Calculated properties

Formula; Symmetry; Functional; Remark; Result
Co4IrPd4; P63/mmc; r²SCAN; the magnetic order is undecided; "maximum local moment m_max 2.18 μ_B; saturation magnetisation μ_0M_s 0.08 T; absolute spin polarisation at the Fermi level 3 %; energy advantage of parallel spin alignment over the best alternative arrangement -1 meV per magnetic atom"
Sc3SiSb; I4/mmm; r²SCAN; the magnetic order is undecided; "maximum local moment m_max 0.11 μ_B; saturation magnetisation μ_0M_s 0.02 T; absolute spin polarisation at the Fermi level 30 %; energy advantage of parallel spin alignment over the best alternative arrangement 1 meV per magnetic atom"
K24Ir8O33; Amm2; r²SCAN; the magnetic order is undecided; "maximum local moment m_max 0.66 μ_B; saturation magnetisation μ_0M_s 0.08 T; energy advantage of parallel spin alignment over the best alternative arrangement -1 meV per magnetic atom"
Sc7As3Se; P4/nmm; r²SCAN; the magnetic order is undecided; "maximum local moment m_max 0.29 μ_B; saturation magnetisation μ_0M_s 0.06 T; absolute spin polarisation at the Fermi level 12 %; energy advantage of parallel spin alignment over the best alternative arrangement 0.0 meV per magnetic atom"